Bi_Ta in Ta₂GaC MAX phase (space group #194) (1 in 16) was studied in HSE, where its energy of substitution equals 5.78 eV.